Calculated properties

We ran RPBE//r²SCAN+rVV10 on the reaction O-Ni(iPr-amd)* + H2 → O-NiH* + HiPr-amd (co-reactant's ligand exchange; following O-H* + Ni(iPr-amd)2 → O-Ni(iPr-amd)* + HiPr-amd; the grafted Ni is bonded to one O and one OH of the surface; iPr-amd = N,N'-diisopropylacetamidinato) on SiO2(101) surface (α-cristobalite) bearing 4.9 OH/nm² as single silanols (surface supercell of 1.63 nm²) (remark: not checked against measurements; the reference surface isn't in its lowest form; the reference surface relaxed to a lower form; the surface has already gained unpaired spins) and found that its pre-reaction adsorption energy, negative when bound is 0.20 eV.

When a Pd dopant on a Ga site (Pd_Ga) in zinc blende GaP (F-43m, cubic) (total magnetization (μB): 2 for q = -1, 1 for q = -2) is calculated with HISS (remark: the spin is unsure; such values missed their lab check), the photoluminescence linewidth at 0 K for recombination of a conduction-band electron with the defect in charge state -1 is 0.14 eV and the photoluminescence linewidth at 0 K for recombination of a valence-band hole with the defect in charge state -2 is 0.15 eV.

We ran DFT-r2SCAN on Y at the bcc Mo Σ5 (310)[001] symmetric tilt GB (segregation site: most compressed Mo, boundary area per solute atom = 0.78 nm²) (remark: this method missed its lab check) and found that its E_seg relative to a substitutional site in bulk Mo (negative if bound) is 0.03 eV.

When the gas-phase dissociation SnCl2(PMe3) → SnCl2 + PMe3 is calculated with CCSD(T)//ωB97X-D3(BJ) (remark: not checked against measurements), the BDE at 0 K is 1.08 eV.